Calculated properties

## RuIr2Co (space group I-4m2), Ag substituting for Ir (site 1 of 2), 1 in 16
r²SCAN results
remark: doubtful
largest spin moment on one atom: 1.901 μB

## Y2Ni2Cu3 (space group C2/m)
GGA-PBEsol results
density of states within about 0.2 eV of the Fermi level: 0.574 states/eV per atom
shear modulus (Hill average): 37.41 GPa
Young's modulus (Hill average): 100.7 GPa
Poisson's ratio (Hill average): 0.346
longitudinal speed of sound in a polycrystal: 4.657 km/s
transverse speed of sound in a polycrystal: 2.257 km/s